DFT results

Zr2TaGe2 (P4/mbm) by DFT (r2SCAN) → magnetic moment 0.00 μB per atom